First-principles data

Sr4Mg3Ag [No. 123], (110) face, 11.4-Å-thick slab by PBEsol → surface energy γ 0.6 J/m²
trigonal bismuth trifluoride, (0001) face, 10.7-Å-thick slab by r²SCAN → surface energy γ 0.4 J/m²
Cr4GeC2As [No. 187], (11-20) face, 4.4-Å-thick slab by r²SCAN (remark: doubtful: it includes the strain energy of another functional's geometry) → surface energy γ 1.8 J/m²
Co2Pt2NiAl [No. 12], (010) face, 3.7-Å-thick slab by PBEsol → surface energy γ 2.3 J/m²
Cs2TeCl4I2 [I4/mmm], (101) surface, 12.5 Å film by HSE06 → surface energy γ 0.0 J/m²
NaIBr2 [No. 194], (11-20) face, 4.6-Å-thick slab by PET-OMat-S (machine-learned potential) → surface energy γ 0.0 J/m²
InBN2 [No. 122], (110) face, 9.5-Å-thick slab by HSE06 → surface energy γ 1.2 J/m²
ordered AlP0.6As0.4 [No. 8], (010) face, 5.9-Å-thick slab by PET-OMat-S (machine-learned potential) → surface energy γ 0.8 J/m²
Mg3Sc4Hf [P4/mmm], (110) surface, 4.5 Å film by r²SCAN → surface energy γ 1.1 J/m²
Mg3Au2Ag2 [No. 166], (10-11) face, 11.7-Å-thick slab by LDA (remark: doubtful: it includes the strain energy of another functional's geometry) → surface energy γ 1.3 J/m²
MgRhPdZn [No. 216], (110) face, 8.6-Å-thick slab by WC (remark: doubtful: it includes the strain energy of another functional's geometry) → surface energy γ 1.6 J/m²
orthorhombic CsO4I [Pnma], (001) surface, 14.4 Å film by r²SCAN → surface energy γ 0.1 J/m²
HfTa3WC5 [I4mm], (110) surface, 4.5 Å film by PBEsol → surface energy γ 1.9 J/m²
ordered MoP1.5As0.5 [No. 8], (010) face, 7.9-Å-thick slab by r²SCAN → surface energy γ 2.3 J/m²
Ba2GeO2Te2 [No. 11], (010) face, 12.8-Å-thick slab by r²SCAN → surface energy γ 0.2 J/m²
SnGeBi2Se5 [Cm], (010) surface, 5.8 Å film by PBEsol → surface energy γ 0.2 J/m²
Ti3Mo5 [C2/m], (010) surface, 11.2 Å film by SevenNet-l3i5 (machine-learned potential) → surface energy γ 2.2 J/m²
TiCu2Al [Fm-3m], (110) surface, 4.2 Å film by EAM (force field) → surface energy γ 1.4 J/m²
LaCN2F [No. 63], (100) face, 3.8-Å-thick slab by r²SCAN → surface energy γ 0.5 J/m²
Ge9C [No. 160], (11-20) face, 3.9-Å-thick slab by HSE06 (remark: doubtful: it includes the strain energy of another functional's geometry) → surface energy γ 0.6 J/m²
lithium oxide [No. 136], (001) face, 13.8-Å-thick slab by SCAN (remark: doubtful: it includes the strain energy of another functional's geometry) → surface energy γ 1.4 J/m²
Pb3S2Se [No. 71], (100) face, 8.4-Å-thick slab by r²SCAN → surface energy γ 0.3 J/m²
MgY2Te4 [C2/m], (010) surface, 10.6 Å film by HSE06 → surface energy γ 0.5 J/m²
CaCuBi [P-62m], (10-10) surface, 12.4 Å film by r²SCAN → surface energy γ 0.7 J/m²